crystal; space group; system; method; remark; conduction band minimum below the vacuum level [eV]
Cd5S2Se3; C2; (100) surface, 9.5 Å film; HSE06; -; 4.45
InSc2N3 (100); Pmmn, #59; 9.6 Å film; HSE06; -; 3.42
Fe2Nb2O7; C2/m; (010) surface, 8.1 Å film; r2SCAN; -; 4.05
Zn2MgO3 (010); Cc, #9; 4.8 Å film; BEEF-vdW; -; 3.82
LiRb2As (010); Cmcm, #63; 8.2 Å film; HSE06; -; 1.10
LuCsTe2 (11-20); R-3m, #166; 4.4 Å film; r²SCAN+SOC; -; 2.36
Al2InB2As5 (010); Cm, #8; 7.5 Å film; HISS; -; 4.08
AlGaPSb (010); Cm, #8; 10.2 Å film; r²SCAN+rVV10; -; 3.92
Al5NP3As (100); Imm2, #44; 7.5 Å film; HSE06; -; 3.94
ULi2Br6; P-31c, #163; 2D sheet, 2 layers; HISS; not the ground state; 4.26
Bi2NiF8; -; neutral vacancy on the bismuth sublattice in a sheet, 33-atom cell; LDA+U; doubtful; 8.41
laurionite-type BaHOCl (010); -; 11.9 Å film; PBEsol; -; 1.06
Al2InNP2 (100); Imm2, #44; 3.8 Å film; SG4; -; 3.26
Sb2STe2; -; neutral vacancy on the sulfur sublattice (6-fold site) in a sheet, 40-atom cell; HISS+SOC; doubtful: the cells may differ in a second way, such as a distortion that only some of them made, so their differences needn't come from the stated change; 4.39
Ga2AsSb; I-42d; (110) surface, 8.4 Å film; TASK; -; 3.43
AlGa3InP5 (100); Imm2, #44; 5.9 Å film; PBEsol; -; 5.10
As2OS2; P1, #1; 2D sheet, 2 layers; r²SCAN+rVV10; -; 3.94
Ge6SnSe8; -; 2D sheet; BEEF-vdW; -; 4.91
La2UO6 (11-20); P-3m1, #164; 3.9 Å film; MGGAC; -; 3.31
Sn2TeSe6; -; neutral selenium-on-tin antisite in a sheet, 27-atom cell; r²SCAN+D3(BJ); -; 4.98
Sn2Pb3SSe4 (100); I4/mmm, #139; 4.2 Å film; optB88-vdW; -; 3.54
Bi2SnBa2 (100); Cmc2_1, #36; 4.7 Å film; r2SCAN; -; 2.60
TiS2 (titanium(IV) sulfide); C2/m, #12; 2D sheet, 1 layer; r²SCAN-L; -; 5.68
ZnMgSe2 (110); I-42d, #122; 8.2 Å film; r2SCAN; -; 3.35
Mg2Al2Se5; P-3m1; sheet, 2 layers; PBEsol; -; 3.50
Ca2MnI6; P-31m; sheet, 2 layers; rVV10; -; 4.21
YInSe2; R3m; (11-20) surface, 6.1 Å film; PBEsol; -; 3.32
Au2CsP (110); Cmcm, #63; 8.7 Å film; GAM; -; 2.74
BaLi2As2 (100); I4/mmm, #139; 13.5 Å film; WC; -; 2.55
WMgCa2N4 (110); Pmn2_1, #31; 9.5 Å film; HISS; -; 1.18
NaGaO2 (sodium gallate); I-42d, #122; (110)-oriented surface, 3.7 Å film; LDA; -; 2.44
Bi2Sb2S3Te3; -; neutral vacancy on the tellurium sublattice (6-fold site) in a sheet, 20-atom cell; optB86b-vdW; -; 4.79